HSE06 ΔSCF on r²SCAN geometries predicts that the Sc(Cd) defect in zinc-blende cadmium(II) telluride in F-43m, No. 216 (charge +1, atom: Cd with 4 Te at 2.82 to 2.90 Å, 4.7 Å from the defect) (remark: such values missed their lab check, which had only other elements) has a Cd 3d binding energy shift with respect to the pristine bulk of 0.31 eV.